## wurtzite GaN alloyed with Ca and Zr at 8.33% and 8.33% of the cation sites, respectively, (0001) film at -2% biaxial strain, one quasi-random Ga40Ca4Zr4N48 cell, lowest unconstrained path found for polarization reversal in 48 formula units
r2SCAN+rVV10 results
saddle-point volume per cation site: 23.92 Å^3
(c/a)_TS: 1.685
calculated electronic band gap (at the transition state): 2.04 eV